First-principles data

* ScSiTe3 (P-31m), As(Te) defect: r²SCAN+rVV10 with HSE06 band edges (-1/0) defect level above the top of the valence band 0.11 eV, (-1/0) defect level below the bottom of the conduction band 1.13 eV
* monoclinic ZrO2 (P21/c), S on O's site, site 4e at 0.43 0.17 0.66: DD-RSH-CAM (remark: further charges may be stable) (+2/+4) defect level above the top of the valence band 2.27 eV, (+2/+4) defect level below the bottom of the conduction band 3.90 eV, (0/+2) defect level above the top of the valence band 2.70 eV, (0/+2) defect level below the bottom of the conduction band 3.46 eV, (-2/0) defect level above the top of the valence band 5.83 eV, (-2/0) defect level below the bottom of the conduction band 0.33 eV
* C11H16Cl3N5Pd (P-1), V(Cl) defect, crystallographic site 2i, (x, y, z) = (0.33, 0.46, 0.28): HSE (0/+1) defect level above the top of the valence band 1.28 eV, (0/+1) defect level below the bottom of the conduction band 2.59 eV, (-1/0) defect level above the top of the valence band 2.75 eV, (-1/0) defect level below the bottom of the conduction band 1.12 eV
* monoclinic hafnium(IV) oxide, C(O)–W(Hf): PBE0 (remark: C_O–W_Hf can rearrange into a lower defect) (0/+2) defect level above the top of the valence band 2.62 eV, (-1/0) defect level above the top of the valence band 4.59 eV, (-2/-1) defect level above the top of the valence band 5.39 eV, (-3/-2) defect level above the top of the valence band 5.97 eV
* chalcopyrite BeGeN2, V(Ge) defect: r²SCAN with HSE06 band edges (-4/-3) defect level above the top of the valence band 3.84 eV, (-4/-3) defect level below the bottom of the conduction band 0.62 eV
* orthorhombic La2TiO5, Mn(Ti) defect: HSE (remark: further charges may be stable) (+1/+2) defect level above the top of the valence band 0.33 eV, (+1/+2) defect level below the bottom of the conduction band 4.80 eV, (0/+1) defect level above the top of the valence band 1.11 eV, (0/+1) defect level below the bottom of the conduction band 4.01 eV, (-1/0) defect level above the top of the valence band 2.07 eV, (-1/0) defect level below the bottom of the conduction band 3.06 eV
* tetragonal double perovskite Sr2GaSbO6, N(O) defect, Wyckoff position 4e at (0, 0, 0.25): r²SCAN with HSE06 band edges (0/+1) defect level above the top of the valence band 1.35 eV, (0/+1) defect level below the bottom of the conduction band 1.88 eV, (-1/0) defect level above the top of the valence band 2.24 eV, (-1/0) defect level below the bottom of the conduction band 0.99 eV
* Na3Tm2InSe6 (C2/m), Sn on In's site: DD-RSH-CAM (remark: 4f levels left out) (0/+1) defect level above the top of the valence band 1.56 eV, (0/+1) defect level below the bottom of the conduction band 1.12 eV, (-1/0) defect level above the top of the valence band 1.62 eV, (-1/0) defect level below the bottom of the conduction band 1.05 eV
* AlSiSe3 (P-31m), V(Al) defect: r²SCAN+rVV10 with HSE06 band edges (remark: further charges may be stable) (-3/-2) defect level above the top of the valence band 1.89 eV, (-3/-2) defect level below the bottom of the conduction band 0.62 eV
* Cu2MgSiTe3S (Cm), P(Si) defect: HSE (0/+1) defect level above the top of the valence band 0.85 eV, (0/+1) defect level below the bottom of the conduction band 0.87 eV, (-1/0) defect level above the top of the valence band 1.09 eV, (-1/0) defect level below the bottom of the conduction band 0.63 eV
* karrooite (magnesium dititanate), V(O) defect, Wyck. 8f, x/a = 0, y/b = 0.05, z/c = 0.11: r²SCAN with HSE06 band edges (remark: further charges may be stable) (+1/+2) defect level above the top of the valence band 3.70 eV, (+1/+2) defect level below the bottom of the conduction band 0.79 eV
* beta-Ga2O3 (C2/m), Al on Ga's site next to Ti on Ga's site: PBE0 (0/+1) defect level above the top of the valence band 3.88 eV
* tetragonal garnet calcium metagermanate, Al(Ge) defect, 8d site (0, 0, 0.5): HSE (remark: further charges may be stable) (-1/0) defect level above the top of the valence band 0.61 eV, (-1/0) defect level below the bottom of the conduction band 3.97 eV
* MgO (magnesium monoxide) (Fm-3m), Al(Mg)–Ti(Mg): PBE0 (+2/+3) defect level above the top of the valence band 3.02 eV, (+1/+2) defect level above the top of the valence band 4.94 eV, (0/+1) defect level above the top of the valence band 6.80 eV
* Cd5OS4 (I-4m2), F(S) defect, Wyckoff position 4f (0, 0.5, 0.66): HSE (0/+1) defect level above the top of the valence band 1.72 eV, (0/+1) defect level below the bottom of the conduction band 0.02 eV
* CdZnO2 (Pna21), H(i) defect: DD-RSH-CAM (0/+1) defect level above the top of the valence band 2.44 eV, (0/+1) defect level below the bottom of the conduction band 0.02 eV
* Cd2(SO4)(OH)2 (C2/c), Cl on O's site, site 8f at 0.18 0.13 0.8: r²SCAN with HSE06 band edges (-1/+1) defect level above the top of the valence band 3.82 eV, (-1/+1) defect level below the bottom of the conduction band 0.75 eV
* Ga7BN8 (Cm), N(B) defect: r²SCAN with HSE06 band edges (+1/+2) defect level above the top of the valence band 0.81 eV, (+1/+2) defect level below the bottom of the conduction band 2.58 eV, (0/+1) defect level above the top of the valence band 1.05 eV, (0/+1) defect level below the bottom of the conduction band 2.35 eV, (-1/0) defect level above the top of the valence band 2.09 eV, (-1/0) defect level below the bottom of the conduction band 1.31 eV
* thoreaulite (SnTa2O6), V(Sn) defect: HSE (remark: further charges may be stable) (-2/-1) defect level above the top of the valence band 0.38 eV, (-2/-1) defect level below the bottom of the conduction band 2.65 eV
* hexagonal Y2O2S (P-3m1), O on S's site: DD-RSH-CAM (0/+1) defect level above the top of the valence band 0.29 eV, (0/+1) defect level below the bottom of the conduction band 4.59 eV, (-1/0) defect level above the top of the valence band 4.54 eV, (-1/0) defect level below the bottom of the conduction band 0.35 eV, (-2/-1) defect level above the top of the valence band 4.64 eV, (-2/-1) defect level below the bottom of the conduction band 0.24 eV
* Ba2Si5N8 (Pmn21), H(i) defect: DD-RSH-CAM (-1/+1) defect level above the top of the valence band 3.16 eV, (-1/+1) defect level below the bottom of the conduction band 1.75 eV
* wurtzite indium monoantimonide (P63mc), V(Sb) defect: HSE (0/+1) defect level above the top of the valence band 0.37 eV, (0/+1) defect level below the bottom of the conduction band 0.00 eV
* Li3NbO4 (trilithium niobate) (P2/c), W(Nb) defect: DD-RSH-CAM (0/+1) defect level above the top of the valence band 5.03 eV, (0/+1) defect level below the bottom of the conduction band 2.01 eV
* Sr3Al2As4 (C2/c), As(Al) defect: r²SCAN+rVV10 with HSE06 band edges (+1/+2) defect level above the top of the valence band 0.12 eV, (+1/+2) defect level below the bottom of the conduction band 1.66 eV, (0/+1) defect level above the top of the valence band 0.35 eV, (0/+1) defect level below the bottom of the conduction band 1.43 eV, (-1/0) defect level above the top of the valence band 1.29 eV, (-1/0) defect level below the bottom of the conduction band 0.49 eV
* CaZnOS (calcium zinc oxysulfide) (P63mc), N(S) defect: r²SCAN with HSE06 band edges (-1/0) defect level above the top of the valence band 1.14 eV, (-1/0) defect level below the bottom of the conduction band 2.90 eV
* CuAl3As2Se2 (P-4m2), V(Se) defect: DD-RSH-CAM (0/+2) defect level above the top of the valence band 0.93 eV, (0/+2) defect level below the bottom of the conduction band 1.51 eV, (-1/0) defect level above the top of the valence band 1.40 eV, (-1/0) defect level below the bottom of the conduction band 1.04 eV, (-2/-1) defect level above the top of the valence band 1.90 eV, (-2/-1) defect level below the bottom of the conduction band 0.53 eV
* BaIn2O4 (P21/m), Ba(i) defect: HSE (remark: further charges may be stable) (+1/+2) defect level above the top of the valence band 3.58 eV, (+1/+2) defect level below the bottom of the conduction band 0.12 eV, (0/+1) defect level above the top of the valence band 3.67 eV, (0/+1) defect level below the bottom of the conduction band 0.03 eV
* parascandolaite (potassium trifluoromagnesate), S(F) defect: DD-RSH-CAM (remark: further charges may be stable) (-1/0) defect level above the top of the valence band 8.39 eV, (-1/0) defect level below the bottom of the conduction band 5.64 eV
* Sc3In3ZrSe8 (R-3m), Al(Zr) defect: r²SCAN+rVV10 with HSE06 band edges (-1/0) defect level above the top of the valence band 0.00 eV, (-1/0) defect level below the bottom of the conduction band 0.29 eV
* InAsS3 (Pnma), As(In) defect: r²SCAN+rVV10 with HSE06 band edges (remark: further charges may be stable) (+1/+2) defect level above the top of the valence band 0.25 eV, (+1/+2) defect level below the bottom of the conduction band 1.41 eV, (0/+1) defect level above the top of the valence band 0.56 eV, (0/+1) defect level below the bottom of the conduction band 1.10 eV
* pseudowollastonite-type YSiO2N (C2/c), F(O) defect, Wyck. 8f, x/a = 0.14, y/b = 0.15, z/c = 0.2: r²SCAN with HSE06 band edges (remark: further charges may be stable; By its imaginary polar vibration the perfect crystal would distort at 0 K, and these numbers are for the undistorted form) (-1/+1) defect level above the top of the valence band 4.17 eV, (-1/+1) defect level below the bottom of the conduction band 1.60 eV
* In3GaO6 (R-3), Sn(In) defect: DD-RSH-CAM (0/+1) defect level above the top of the valence band 4.07 eV, (0/+1) defect level below the bottom of the conduction band 0.02 eV